First-principles data

SrCu₂O₃ (Cmmm, orthorhombic), substitutional Zn on the Cu site, on 1 of 12 sublattice sites
functional: hybrid DFT (HSE06)
density of states within about 0.4 eV of the Fermi level: 0.221 states/eV per atom

NiZnAs (P4/nmm, tetragonal)
functional: DFT-PBEsol
density of states within about 0.4 eV of the Fermi level: 0.449 states/eV per atom

Y₂CoAl (P4/mmm, tetragonal), substitutional Ge on the Al site, on 1 of 8 sublattice sites
functional: DFT (r2SCAN)
density of states within about 0.4 eV of the Fermi level: 0.456 states/eV per atom
spin polarisation near the Fermi level: 17.72 %
net spin moment of the cell: 6.885 μB
largest spin moment on one atom: 1.589 μB

PtNi₂CuAl₄ (Pmmm, orthorhombic), neutral Al-on-Cu antisite, calculated in a cell of 32 atoms
functional: AM05
density of states within about 0.4 eV of the Fermi level: 0.293 states/eV per atom

CoPtGe₄ (R3̄m, rhombohedral), substitutional Ga on the Pt site, on 1 of 4 sublattice sites
functional: r2SCAN-L
density of states within about 0.4 eV of the Fermi level: 0.380 states/eV per atom

Cr3Ge (Pm-3n)
functional: vdW-DF2
density of states within about 0.4 eV of the Fermi level: 0.774 states/eV per atom

LaY₂AlC (P4/mmm, tetragonal), neutral vacancy on the C sublattice, calculated in a cell of 40 atoms
functional: r2SCAN+SOC
density of states within about 0.4 eV of the Fermi level: 0.468 states/eV per atom

Nb₃MoRu₂ (P4/mmm, tetragonal), neutral Nb-on-Ru antisite, calculated in a cell of 24 atoms
functional: DFT (LDA)
density of states within about 0.4 eV of the Fermi level: 0.695 states/eV per atom

TiTaMoRu (F-43m), neutral Ta-on-Ti antisite, 32-atom cell
functional: DFT (r2SCAN)
density of states within about 0.4 eV of the Fermi level: 0.619 states/eV per atom

UCuAs₂ (P4/nmm, tetragonal), substitutional Ag on the Cu site, on 1 of 8 sublattice sites
functional: DFT-PBEsol
density of states within about 0.4 eV of the Fermi level: 1.534 states/eV per atom
spin polarisation near the Fermi level: 75.36 %
net spin moment of the cell: 17.5 μB
largest spin moment on one atom: 1.909 μB

SrMgIn2Al (I-4m2), neutral Sr-on-In antisite, 25-atom cell
functional: DFT (r2SCAN)
density of states within about 0.4 eV of the Fermi level: 0.318 states/eV per atom

TiCoNi6 (P4/mmm)
functional: DFT (r2SCAN)
density of states within about 0.4 eV of the Fermi level: 0.819 states/eV per atom
spin polarisation near the Fermi level: -67.50 %
largest spin moment on one atom: 2.166 μB

LaRuPdSi₂ (I4̄m2, tetragonal), substitutional Y on the La site, on 1 of 9 sublattice sites
functional: r2SCAN+rVV10+SOC
density of states within about 0.4 eV of the Fermi level: 0.506 states/eV per atom

NbVMo₂Pt₈ (Fmmm, orthorhombic)
functional: rSCAN
density of states within about 0.4 eV of the Fermi level: 0.598 states/eV per atom

MgLa₂Cu₄Si₃ (P4̄m2, tetragonal), substitutional Ca on the Mg site, on 1 of 4 sublattice sites
functional: hybrid DFT (HSE06)
density of states within about 0.4 eV of the Fermi level: 0.344 states/eV per atom

V₃W (Fm3̄m, cubic), neutral vanadium-on-W antisite, calculated in a cell of 32 atoms
functional: BEEF-vdW
remark: doubtful: the average over energy may be far from the value at the Fermi level itself, and can even change the other way
density of states within about 0.4 eV of the Fermi level: 1.419 states/eV per atom

Sc₄RuAg (P4/mmm, tetragonal), neutral vacancy on the Ag sublattice, calculated in a cell of 24 atoms
functional: r2SCAN+SOC
density of states within about 0.4 eV of the Fermi level: 1.080 states/eV per atom

Sr₂Au₃Bi (Fmmm, orthorhombic), neutral vacancy on the Bi sublattice, calculated in a cell of 36 atoms
functional: DFT-PBEsol
density of states within about 0.4 eV of the Fermi level: 0.401 states/eV per atom

V₃B₂ (P4/mbm, tetragonal), substitutional As on the vanadium site (12-fold site), on 1 of 18 sublattice sites
functional: DFT (r2SCAN)
density of states within about 0.4 eV of the Fermi level: 0.362 states/eV per atom

Ba5Ag2Sn (Fmmm)
functional: DFT (r2SCAN)
density of states within about 0.4 eV of the Fermi level: 0.883 states/eV per atom

AuAg₂ (I4/mmm, tetragonal)
functional: hybrid DFT (HSE06)
density of states within about 0.4 eV of the Fermi level: 0.246 states/eV per atom

Mg₉InSn₂ (P4/mmm, tetragonal), neutral In-on-Sn antisite, calculated in a cell of 24 atoms
functional: optB86b-vdW
remark: doubtful
density of states within about 0.4 eV of the Fermi level: 0.373 states/eV per atom

TiV₂Ir (P4₂/mmc, tetragonal)
functional: DFT (LDA)
density of states within about 0.4 eV of the Fermi level: 0.871 states/eV per atom

Pd₅In₆ (C2/m, monoclinic)
functional: DFT-PBEsol
density of states within about 0.4 eV of the Fermi level: 0.349 states/eV per atom

Fe₆PtNi₅ (Cmmm, orthorhombic), neutral vacancy on the Fe sublattice (next to 4 Fe, 7 Ni and 1 Pt), calculated in a cell of 36 atoms
functional: DFT (r2SCAN)
density of states within about 0.4 eV of the Fermi level: 0.628 states/eV per atom
spin polarisation near the Fermi level: -56.14 %
net spin moment of the cell: 61.09 μB
largest spin moment on one atom: 3.167 μB

Zr5TiTa2N2 (I4/mmm)
functional: hybrid DFT (HSE06)
density of states within about 0.4 eV of the Fermi level: 0.519 states/eV per atom

CaPtCuGa₂ (I4̄m2, tetragonal), neutral Cu-on-Ga antisite, calculated in a cell of 25 atoms
functional: HSE12s
density of states within about 0.4 eV of the Fermi level: 0.395 states/eV per atom

rock-salt HfC (Fm-3m), F substituting for C, 6.25% F
functional: hybrid DFT (HSE06)
density of states within about 0.4 eV of the Fermi level: 0.152 states/eV per atom

Ti₅MoC₄Si₂ (P3m1, trigonal), substitutional Ga on the Si site (next to 3 Mo and 3 Ti), on 1 of 8 sublattice sites
functional: hybrid DFT (HSE06)
density of states within about 0.4 eV of the Fermi level: 0.237 states/eV per atom

ScHfN (P3m1), neutral Hf-on-Sc antisite, 27-atom cell
functional: optB88-vdW
density of states within about 0.4 eV of the Fermi level: 0.722 states/eV per atom

CsCo₂Se₂ (I4/mmm, tetragonal), substitutional Zn on the Co site, doped with 10% zinc
functional: DFT (LDA)
density of states within about 0.4 eV of the Fermi level: 0.900 states/eV per atom
spin polarisation near the Fermi level: 4.15 %
net spin moment of the cell: 7.05 μB
largest spin moment on one atom: 0.736 μB

TaSi2 (P3212), Cr substituting for Si, 1 in 18
functional: DFT-PBEsol
density of states within about 0.4 eV of the Fermi level: 0.375 states/eV per atom
spin polarisation near the Fermi level: 9.50 %
net spin moment of the cell: 1.82 μB
largest spin moment on one atom: 1.667 μB